Within r²SCAN, disilver oxalate (space group P21/c, No. 14) is found to have an electronic dielectric constant of 3.81, an ionic dielectric constant of 3.85, an index of refraction of 1.95, a n_max − n_min of 0.235, a reflectance R (hν < Eg) of 0.104 and an electronic contribution to the polarizability of 5.61 Å³ per formula unit. Within HSE, Mg2MnO4 (space group Cmmm) is found to have an electronic dielectric constant of 3.97, an index of refraction of 1.99, a n_max − n_min of 0.517, a reflectance R (hν < Eg) of 0.110 and an electronic contribution to the polarizability of 8.55 Å³ per formula unit. Within r²SCAN, CsZnBP2O8 (space group P-1, No. 2) is found to have an electronic dielectric constant of 2.46, an ionic dielectric constant of 3.75, an index of refraction of 1.57, a n_max − n_min of 0.017, a reflectance R (hν < Eg) of 0.049 and an electronic contribution to the polarizability of 14.7 Å³ per formula unit. Within HSE, Y2Se3 (space group Fddd) is found to have an electronic dielectric constant of 6.02, an index of refraction of 2.45, a n_max − n_min of 0.043, a reflectance R (hν < Eg) of 0.177 and an electronic contribution to the polarizability of 21.3 Å³ per formula unit.